Co2AgNi5 (P2), +0.75% biaxial strain in the (001) plane | WC | theoretical band gap 0.00 eV
La₂NiAl₄Ge₂ (I4/mmm, tetragonal) | PET-OMat-S (machine-learned potential) (remark: without LO-TO splitting) | ω_max(Γ) 360 cm-1
TaSi (Cmmm, orthorhombic) | GGA-PBEsol | E_form -0.30 eV atom⁻¹
ZnCd₃S₄ (Pm, monoclinic) | GGA-PBEsol | electron band mass 0.13 mₑ
Cr3Zn (Cmmm) | RPA@r2SCAN | E_form 0.08 eV atom⁻¹
Pb₃ZnS₄ (P4̄3m, cubic) | B1WC | theoretical band gap 0.90 eV
PbSn₂HgSe₄ (Imma, orthorhombic), ordering with Imma symmetry, 46% of pairs unlike | HSE (remark: doubtful: it includes the strain energy of another functional's geometry) | energy per atom referenced to the P2/m atomic arrangement -0.128 meV/atom
Mg₃AuIn₂ (P4/mmm, tetragonal) | DFT-LDA (remark: doubtful: it includes the strain energy of another functional's geometry) | E_form -0.31 eV atom⁻¹